According to HSE06, BaLaTi2O6 (space group P4/mmm) has a computed band gap of 0.00 eV. At the HISS level, TaPt2Se3Te3 (space group Cm) (at 8 GPa) shows a computed band gap of 0.00 eV. According to LDA, Ru2CuAl3 (space group P4/mmm) has a computed band gap of 0.00 eV. At the GAM level, Cd4Hg2SeSTe4 (space group C222) (+1% biaxial strain in the (001) plane, other dimensions held) shows a computed band gap of 0.00 eV. At the HSE06 level, SrTa2As2O11 (space group Cm) shows a computed band gap of 4.63 eV. According to HSE06, 6H-zinc(II) sulfide (-1.5% uniaxial strain along [11-20]) (remark: doubtful: the cell may not be fully relaxed) has a computed band gap of 3.30 eV. Experimentally, unstrained ZnS (6H, P63mc) has a band gap of 3.84 eV. According to HSE06+D3(BJ), Sb2In2Se3Te3 (space group R3m) (remark: doubtful) has a computed band gap of 0.45 eV. According to PBEsol, Sc3CrN4 (space group P2/c) (on the lattice of Sc3MoN4) has a computed band gap of 0.00 eV. According to GAM, CrNb3C2N2 (space group P3m1) has a computed band gap of 0.00 eV. At the vdW-DF-C09 level, BaMg5Hg2 (space group Immm) shows a computed band gap of 0.00 eV. According to PBEsol+SOC, MgLaNi2P2 (space group P-3m1) has a computed band gap of 0.00 eV. According to rVV10, Nb2Sn3S10 (space group C2/m) (remark: doubtful: the cells may differ in a second way, such as a distortion that only some of them made, so their differences needn't come from the stated change) has a computed band gap of 0.39 eV. According to HSE06, SrPdP (space group P63/mmc) has a computed band gap of 0.00 eV. According to v2-sregTM, Ni4AgSn (space group C2/m) has a computed band gap of 0.00 eV. At the BEEF-vdW level, Cu3FeSe2S2 (space group Cmm2) shows a computed band gap of 0.00 eV. According to HSE06, discandium carbide (space group P-3m1) has a computed band gap of 0.00 eV. According to SCAN+rVV10, Pb2ScTaO6 (space group Pmm2) has a computed band gap of 2.80 eV. At the HSEsol+SOC level, Ti4TaC5 (space group I4/m) (on the lattice of Zr4TaC5) shows a computed band gap of 0.00 eV. According to HSE06, NiPd2CuSn4 (space group C2/m) (+1.2% uniaxial strain along [001]) has a computed band gap of 0.00 eV. At the SCAN+rVV10 level, Y4CPb2 (space group I4/mmm) shows a computed band gap of 0.00 eV. At the HSE06 level, Cs2NaIrCl6 (space group Fm-3m) shows a computed band gap of 3.12 eV. According to HSE06+D3, BiZnPTe (space group R-3m) (+1% biaxial strain in the (0001) plane) has a computed band gap of 0.94 eV. According to PBEsol, ScPt5Sb (space group P4/mmm) has a computed band gap of 0.00 eV. At the HSE06 level, LaNiO6Br (space group P312) (spins up-up-down) shows a computed band gap of 2.03 eV. At the LAK level, PtZr3S6Se2 (space group R-3m) (+1.6% uniaxial strain along [0001], other dimensions held) shows a computed band gap of 0.70 eV. According to r²SCAN, Ti6O (space group P-31c) (+2.4% biaxial strain in the (10-10) plane) has a computed band gap of 0.00 eV. According to HSE06, ZnHgSSe (space group P3m1) (on the lattice of CdHgSSe) has a computed band gap of 0.90 eV. At the PBEsol level, La2Ag3Al4Ge (space group P-4m2) shows a computed band gap of 0.00 eV. At the PBEsol level, CsErO2 (space group R-3m) shows a computed band gap of 0.00 eV. At the SCAN level, ScZrRuIn (space group P4mm) shows a computed band gap of 0.00 eV. According to HSE06+D3(BJ), monoclinic arsenic(III) telluride has a computed band gap of 0.76 eV. In the lab, it shows a band gap of 1.0 eV (298 K). According to PBE0, aluminium arsenide (space group Pa-3) has a computed band gap of 1.71 eV. As measured, AlAs (cubic, F-43m) has a band gap of 2.16 eV (indirect).